Simulation summary

zinc-blende CdTe (F-43m), Hg on Cd's site, charge 0 by r²SCAN (remark: such values missed their lab check, which had only other elements) → initial-state Te 3d binding-energy shift from the perfect crystal (mean over 4 atoms 2.8 Å from the defect's centre) 0.08 eV, initial-state Cd 3d binding-energy shift from the perfect crystal (mean over 11 atoms 4.6 Å from the defect's centre) 0.00 eV, initial-state Te 3d binding-energy shift from the perfect crystal (one atom 5.4 Å from the defect's centre) 0.00 eV